HSE06 on r2SCAN geometries run on glassy Ga2O3, Ga atom (neighbours O at 1.85, 1.85 and 1.87 Å; H at 1.59 Å; nearest metal Ga at 2.98 Å; 1.59 Å from the defect) at an O vacancy holding two H (charge +1; as one H on metal and a hydroxyl; the missing O was bonded to 3 Ga; nearest metals Ga at 1.9 Å, Ga at 1.9 Å, Ga at 2.5 Å, Ga at 3.3 Å and Ga at 3.5 Å) (remark: not checked against measurements; a learned potential made the glass; this method's Ga and In couplings were 30 to 70% too small in two measured radicals; the isotropic part lacks core polarization; this form is never the stable one in HSE06) finished: isotropic ⁶⁹Ga hyperfine coupling = 113 MHz, principal ⁶⁹Ga hyperfine value (smallest in size) = 109 MHz, principal ⁶⁹Ga hyperfine value (middle in size) = 109 MHz, principal ⁶⁹Ga hyperfine value (largest in size) = 120 MHz
r2SCAN run on a-InGaZnO4 obtained at a quenching rate of 3 K ps⁻¹, Ga atom (neighbours O at 1.82, 1.84 and 1.88 Å; nearest metal Ga at 2.58 Å; 1.98 Å from the defect) with the most spin in its sphere at an O vacancy (charge +1; the missing O was bonded to 3 Ga; nearest metals Ga at 1.8 Å, Ga at 2.0 Å, Ga at 2.4 Å, Ga at 2.8 Å and Zn at 3.4 Å) (remark: not checked against measurements; a learned potential made the glass; this method's Ga and In couplings were 30 to 70% too small in two measured radicals; the isotropic part lacks core polarization; this form is never the stable one in HSE06) finished: isotropic ⁶⁹Ga hyperfine coupling = 1451 MHz, principal ⁶⁹Ga hyperfine value (smallest in size) = 1372 MHz, principal ⁶⁹Ga hyperfine value (middle in size) = 1376 MHz, principal ⁶⁹Ga hyperfine value (largest in size) = 1604 MHz